{"compound": "nickel", "space_group": "Fm3̄m, no. 225", "method": "DFT (PBEsol)", "elastic stiffness coefficient c12 [GPa]": 182.4, "elastic stiffness coefficient c44 [GPa]": 148.4, "highest spin magnetic moment among all atomic sites [Bohr magnetons]": 0.653, "Poisson's ratio (Voigt–Reuss–Hill average)": 0.295, "longitudinal acoustic velocity (polycrystalline average) [km s⁻¹]": 6.276, "polycrystalline transverse sound velocity [km s⁻¹]": 3.381, "experiment": "C12 = 147.3 GPa (fcc), C44 = 118.5 GPa (single crystal, magnetically saturated), ordered moment = 0.6 μB (fcc, for Ni, 0 K, neutron diffraction), Poisson's ratio = 0.3 (fcc), longitudinal speed of sound = 5.6 km/s (approximate), transverse speed of sound = 3.15 km/s (298 K, isotropic average from elastic moduli)"}